Simulation summary

Task: estimate the r2SCAN+D3(BJ) result for Cs3Rb3Cl2Br4 (space group C2).
Answer: mixing energy relative to Cs3ClBr2 and Rb3ClBr2 in the Immm structure 4.689 meV/atom